Within r²SCAN, tetragonal Ge2NiPtTi2 (space group P-4m2) is found to have a hole mass (harmonic mean over directions) of 0.696 m_e.
Within r²SCAN, SnZnSeTe (space group Pm) (remark: doubtful: the gap is so narrow that the bands may be inverted) is found to have a hole mass (harmonic mean over directions) of 0.131 m_e.